Calculated properties

## HfZrO4 [Pc], sulfur hopping between interstitial positions, an ordered alloy, path: the lowest for long-range travel along one line, charge +2
PBEsol results
remark: a rival form or path lies close; not checked against measurements
lowest principal value of the saddle's elastic dipole less the ground state's orientation average (positive if it expands the crystal): -1.2 eV
middle principal value of the saddle's elastic dipole less the ground state's orientation average (positive if it expands the crystal): 10.1 eV
highest principal value of the saddle's elastic dipole less the ground state's orientation average (positive if it expands the crystal): 20.7 eV

## hexagonal La2O3 [P-3m1], Y on La's site, net spin 0 μB at charge 0 and 1 μB at charge -1
DD-r2SCAN results
mass-weighted displacement ΔQ between the charge states (0/-1): 3.18 amu^½ Å
largest displacement of an atom between the charge states (0/-1): 0.16 Å

## the reaction CH3C(CH2)NH2* → CH2C(CH2)NH2* + H* on Cu(111)
RPBE//rev-vdW-DF2 results
remark: not checked against measurements
reaction energy (each species adsorbed separately): 0.77 eV

## gaseous SiMe2(NiPr2)⁺, singlet, cation of: (diisopropylamido)dimethylsilicon
ωB97X-D3(BJ) results
zero-point energy: 7.425 eV

## Si3N4, primary knock-on silicon atom, β-Si3N4 structure, bonded to 4 N, 182-atom cell at 0 K, kicked about 3° off [10-10], 51° from pointing at a bonded neighbour, on a line that passes 1.1 Å from the Si atom 2.8 Å ahead, one trajectory after a recoil of 35.7 eV
r2SCAN molecular dynamics results
kinetic energy of the struck atom (at 3.59 fs): 30.66 eV
kinetic energy of the struck atom (at 5.06 fs): 27.23 eV
kinetic energy of the struck atom (at 7.39 fs): 22.83 eV
kinetic energy of the struck atom (at 10.83 fs): 17.69 eV
kinetic energy of the struck atom (at 16.9 fs): 9.70 eV
kinetic energy of the struck atom (at 24.93 fs): 5.14 eV

## TiAlN2 [I41/amd], copper on the nitrogen site (Cu(N)), an ordered alloy
RPBE on r2SCAN geometries results
remark: not checked against measurements
solution energy (against bulk Cu and N2): 7.25 eV

## gas-phase dissociative ionization e⁻ + PH2(SMe) → PH(SMe) + H⁺ + 2 e⁻
PBE0-D3(BJ)//ωB97X-D3(BJ) results
remark: not checked against measurements
thermochemical threshold energy at 0 K: 16.63 eV

## diamond (C), interstitial tungsten atom (W(i)), neutral
r2SCAN + T-matrix and Boltzmann transport results
remark: this method missed its lab check
lattice thermal conductivity at 300 K (1e17 defects/cm³): 2290 W/(m K)
lattice thermal conductivity at 300 K (1e18 defects/cm³): 2060 W/(m K)
lattice thermal conductivity at 300 K (1e19 defects/cm³): 1230 W/(m K)
lattice thermal conductivity at 300 K (1e20 defects/cm³): 336 W/(m K)

## 2H-MoS2, defect pair of nitrogen on the sulfur site and an interstitial hydrogen atom (N(S)–H(i)), 2H polytype, at the measured lattice, charge 0, C3v symmetry, local vibrational mode: the 4th highest of 5, 2-fold degenerate
r2SCAN results
isotope shift of the harmonic wavenumber (D in place of the defect's H): -39.0 cm-1
harmonic H/D wavenumber ratio (D in place of the defect's H): 1.079
isotope shift of the harmonic wavenumber (¹⁵N in place of ¹⁴N at the defect's N): -14.1 cm-1

## B-doped rocksalt AlN with 16.7% of the cation sites substituted, stress-free, one quasi-random Al40B8N48 cell
r2SCAN+rVV10 results
remark: this method missed its lab check
energy relative to the wurtzite phase: 428.5 meV per formula unit

## free pair of neutral carbon and sulfur atoms, lowest electronic state found, relative to the separate atoms
scalar-relativistic MP2 results
remark: not checked against measurements; the basis may hold a barely bound electron too tightly
interaction energy (0.15 Å apart): 3814.8 eV

## free pair of neutral oxygen and gold atoms, lowest electronic state found, spin-unrestricted
scalar-relativistic r2SCAN results
expectation value of S² (0.2 Å apart): 0.75
expectation value of S² (0.25 Å apart): 0.76
expectation value of S² (0.3 Å apart): 0.76
expectation value of S² (0.35 Å apart): 0.76
expectation value of S² (0.4 Å apart): 0.76
expectation value of S² (0.45 Å apart): 0.76

## Mo [Im-3m], one oxygen atom captured by a single vacancy, O next to 5 Mo
RPBE on rescaled r2SCAN geometries results
remark: not checked against measurements
binding energy of interstitial O to the vacancy (positive if they attract, without zero-point energy): 2.59 eV
binding energy of interstitial O to the vacancy (positive if they attract, with zero-point energy from r2SCAN): 2.57 eV

## alpha-GeTe, arsenic on the germanium site (As(Ge)), with the pure elements as reservoirs
r2SCAN+rVV10 with HSE06 band edges results
remark: not checked against measurements
formation energy with Fermi level in mid gap: 0.63 eV
most stable charge with Fermi level in mid gap: 1 e

## wurtzite InN, interstitial copper atom (Cu(i))
DD-RSH-CAM results
distance from the Cu atom to its nearest neighbour, N (charge +2): 1.99 Å
distance from the Cu atom to its nearest neighbour, N (charge +1): 2.08 Å

## gas-phase dissociative electron attachment e⁻ + InHMe → InMe + H⁻
B2GP-PLYP-D3(BJ)//ωB97X-D3(BJ) results
remark: not checked against measurements
thermochemical threshold energy at 0 K: 0.74 eV